Q: What does PET-OMat-S (machine-learned potential) give for SrCa3Pt2Pd (space group #166) (ordered R-3m structure with 25% unlike-atom pairs)?
A: The energy relative to the R3m ordering with 50% unlike pairs is 14.65 meV/atom.